Formula	Case	Theory	Remark	Reaction energy for La doping that consumes hexagonal La2O3 and yields monoclinic HfO2 [eV per La]	Doping-induced change in the vacuum level difference (dopant-side surface minus opposite surface) [eV]
vacuum-separated HfO2 (101) slab containing 6 cation planes and constructed from the tetragonal structure (space group P42/nmc)	indexed on a 3.6 × 3.6 × 5.2 Å cell, 1×2 cell, bare, doped with 2 La for Hf and 1 O vacancy per 89 Å² cell, dopants in the outermost cation layer	LDA on r2SCAN+rVV10 geometries	not checked against measurements; the doped film is only metastable	-1.557	-0.60